Computed values

## NpVI6 in P-31m
HSE06 hybrid DFT results
magnitude of the largest Np magnetic moment within atomic spheres: 3.25 μ_B
magnitude of the largest V magnetic moment within atomic spheres: 2.60 μ_B

## BaSr2VF8 in No. 10
HSE06 hybrid DFT results
magnitude of the largest V magnetic moment within atomic spheres: 2.32 μ_B

## Na6CrCl8 in No. 139
HSE06 hybrid DFT results
magnitude of the largest Cr magnetic moment within atomic spheres: 3.50 μ_B

## Cu3ZnFe4O12 in No. 204
HSE06 hybrid DFT results
magnitude of the largest Fe magnetic moment within atomic spheres: 3.87 μ_B

## Mn(SO4)Cl in C2/c
HSE06 hybrid DFT results
magnitude of the largest Mn magnetic moment within atomic spheres: 3.39 μ_B

## RaMn2Am2O7 in No. 139
HSE06 hybrid DFT results
magnitude of the largest Am magnetic moment within atomic spheres: 5.37 μ_B
magnitude of the largest Mn magnetic moment within atomic spheres: 3.51 μ_B

## Mn3OF5 in P1
HSE06 hybrid DFT results
magnitude of the largest Mn magnetic moment within atomic spheres: 4.23 μ_B

## Ni2RhSb in No. 12
HSE06 hybrid DFT results
magnitude of the largest Ni magnetic moment within atomic spheres: 0.96 μ_B
magnitude of the largest Rh magnetic moment within atomic spheres: 0.17 μ_B

## Mg3Fe4V6O24 in P-1
HSE06 hybrid DFT results
magnitude of the largest Fe magnetic moment within atomic spheres: 4.00 μ_B

## Sr3FeRuO7 in I4mm
HSE06 hybrid DFT results
magnitude of the largest Fe magnetic moment within atomic spheres: 3.89 μ_B
magnitude of the largest Ru magnetic moment within atomic spheres: 1.45 μ_B
magnitude of the largest O magnetic moment within atomic spheres: 0.29 μ_B

## Ca2MgFeSi4O12 in No. 5
HSE06 hybrid DFT results
magnitude of the largest Fe magnetic moment within atomic spheres: 3.48 μ_B

## Li4Mn3FeO8 in No. 166
HSE06 hybrid DFT results
magnitude of the largest Fe magnetic moment within atomic spheres: 4.00 μ_B
magnitude of the largest Mn magnetic moment within atomic spheres: 3.36 μ_B
magnitude of the largest O magnetic moment within atomic spheres: 0.24 μ_B

## Sr2NpMoO6 in P21/c
HSE06 hybrid DFT results
magnitude of the largest Np magnetic moment within atomic spheres: 1.99 μ_B
magnitude of the largest Mo magnetic moment within atomic spheres: 1.63 μ_B

## Li2MnRuO6 in No. 5
HSE06 hybrid DFT results
magnitude of the largest Mn magnetic moment within atomic spheres: 2.58 μ_B
magnitude of the largest Ru magnetic moment within atomic spheres: 1.00 μ_B
magnitude of the largest O magnetic moment within atomic spheres: 0.14 μ_B

## Tl2CoCl4 in P21/m
HSE06 hybrid DFT results
magnitude of the largest Co magnetic moment within atomic spheres: 2.57 μ_B

## Rb2Cu2Cl5 in Ima2
HSE06 hybrid DFT results
magnitude of the largest Cu magnetic moment within atomic spheres: 0.46 μ_B